Calculated properties

Crystal & System & Theory & Remark & Result \\
\hline
N/Al3Ti(110) adlayer system with atomic N on the Al termination & periodic surface cell of 1.4 square nanometres & rev-vdW-DF2 & not checked against measurements; the surface itself rearranges; may be far too high, as forms that rebuild the surface were set aside & average formation energy per adsorbate with respect to N2 gas, 12.9 adsorbates/nm² -1.63 eV; average formation energy per adsorbate with respect to N2 gas, 15.0 adsorbates/nm² -1.55 eV \\
NH2 adlayer on the Ir(111) surface & periodic surface cell of 1.03 square nanometres & optB88-vdW//rev-vdW-DF2 & - & E_f per adsorbate at 1.0 nm⁻² (average, referenced to NH3(g) and H2(g)) -0.47 eV; E_f per adsorbate at 3.9 nm⁻² (average, referenced to NH3(g) and H2(g)) -0.34 eV; E_f per adsorbate at 5.8 nm⁻² (average, referenced to NH3(g) and H2(g)) -0.25 eV; E_f per adsorbate at 7.8 nm⁻² (average, referenced to NH3(g) and H2(g)) -0.17 eV; E_f per adsorbate at 9.7 nm⁻² (average, referenced to NH3(g) and H2(g)) -0.09 eV; E_f per adsorbate at 11.6 nm⁻² (average, referenced to NH3(g) and H2(g)) -0.06 eV \\
adlayer of Cp on Si-terminated C49-TiSi2(021) (axes a < c < b) & periodic surface cell of 1.36 square nanometres & optB88-vdW//rev-vdW-DF2 & not checked against measurements; the surface itself rearranges & E_f per adsorbate at 3.7 nm⁻² (average, referenced to CH4(g) and H2(g)) 5.48 eV \\
atomic N adlayer on Ni(111) & periodic surface cell of 0.85 square nanometres & rev-vdW-DF2 & not checked against measurements; at best metastable in rev-vdW-DF2; lies above a mixture of thinner and denser layers in rev-vdW-DF2 & average formation energy per adsorbate with respect to N2 gas, 16.5 adsorbates/nm² 1.06 eV \\
H/CoSi2(110) adlayer system with atomic H on the mixed Co/Si termination & periodic surface cell of 1.21 square nanometres & r2SCAN+rVV10//rev-vdW-DF2 & not checked against measurements & average formation energy per adsorbate with respect to H2 gas, 0.8 adsorbates/nm² -0.41 eV; average formation energy per adsorbate with respect to H2 gas, 4.9 adsorbates/nm² -0.46 eV; average formation energy per adsorbate with respect to H2 gas, 7.4 adsorbates/nm² -0.45 eV; average formation energy per adsorbate with respect to H2 gas, 9.9 adsorbates/nm² -0.46 eV; average formation energy per adsorbate with respect to H2 gas, 12.4 adsorbates/nm² -0.44 eV; average formation energy per adsorbate with respect to H2 gas, 14.8 adsorbates/nm² -0.39 eV \\
F/γ-TiAl(110) (Al-terminated) & periodic surface cell of 1.37 square nanometres & RPBE//rev-vdW-DF2 & not checked against measurements & average formation energy per adsorbate with respect to F2 gas, 0.7 adsorbates/nm² -3.87 eV; average formation energy per adsorbate with respect to F2 gas, 11.0 adsorbates/nm² -4.04 eV \\
CHC* on Ni-terminated δ-Ni2Si(100) (b < a < c) & periodic surface cell of 1.05 square nanometres & optB88-vdW//rev-vdW-DF2 & not checked against measurements & E_f per adsorbate at 6.7 nm⁻² (average, referenced to CH4(g) and H2(g)) 3.56 eV; E_f per adsorbate at 7.6 nm⁻² (average, referenced to CH4(g) and H2(g)) 3.61 eV \\
CHC adlayer on the Rh(111) surface & periodic surface cell of 1.01 square nanometres & r2SCAN+rVV10//rev-vdW-DF2 & the slab's lower magnetic state isn't used & E_f per adsorbate at 1.0 nm⁻² (average, referenced to CH4(g) and H2(g)) 2.57 eV; E_f per adsorbate at 2.0 nm⁻² (average, referenced to CH4(g) and H2(g)) 2.60 eV; E_f per adsorbate at 3.0 nm⁻² (average, referenced to CH4(g) and H2(g)) 2.61 eV \\